DFT results

AM05 predicts that Ag substituting for Nb (5-fold site) in Ba2Nb5O9 (P4/mmm) (1 in 10) (remark: doubtful: it includes the strain energy of another functional's geometry) has a substitution energy of 3.8 eV.
vdW-DF3-opt2 gives Ga-site Hg (Hg_Ga) (site 1 of 6) in ordered GaTe0.5S0.5 (Cm, monoclinic) (substitution level 1/18) a substitution energy of 1.4 eV.
HSE06 hybrid DFT predicts that Ag-site Cu (Cu_Ag) (10-fold site) in Ba5Ag3 (Fmmm, orthorhombic) (substitution level 1/12) has a substitution energy of 0.7 eV.
PET-OMAD-S+D3(BJ) (machine-learned potential) gives In-site Si (Si_In) (site 1 of 2) in MgIn2HfO6 (R3, rhombohedral) (substitution level 1/8) a substitution energy of -1.9 eV.
PET-OMat-S (machine-learned potential) predicts that N-site S (S_N) (site 2 of 5) in ordered In0.6Ga0.4N (Cm, monoclinic) (substitution level 1/15) has a substitution energy of 0.0 eV.
MACE-MPA-0 (machine-learned potential) predicts that Zr-site Nb (Nb_Zr) in Sc3ZrSn2N2 (P3m1, trigonal) (substitution level 1/4) has a substitution energy of 0.8 eV.
HSE06 hybrid DFT predicts that Si-site Fe (Fe_Si) in ZnIn2SiO6 (R-3, rhombohedral) (substitution level 1/4) (remark: doubtful: it includes the strain energy of another functional's geometry) has a substitution energy of 5.2 eV.
r2SCAN+SOC predicts that Ga-site In (In_Ga) (site 4 of 5) in Ga5Al3N5P3 (P3m1, trigonal) (substitution level 1/15) has a substitution energy of 1.8 eV.
HSE06 hybrid DFT gives Tl-site Pb (Pb_Tl) in Tl2Pt2O7 pyrochlore (substitution level 1/8) (remark: doubtful: it includes the strain energy of another functional's geometry) a substitution energy of 0.2 eV.
HSE06 hybrid DFT gives Ga substituting for Al in Pd2CuAl4 (P4/mmm) (1 in 16) (remark: doubtful: it includes the strain energy of another functional's geometry) a substitution energy of 0.4 eV.
SOGGA gives As-site Se (Se_As) in AgAsS (Pnma, orthorhombic) (substitution level 1/8) (remark: doubtful) a substitution energy of 0.6 eV.
GGA-PBEsol predicts that Ga substituting for Al in Ni2Cu3Al3 (P-62m) (1 in 9) has a substitution energy of 0.4 eV.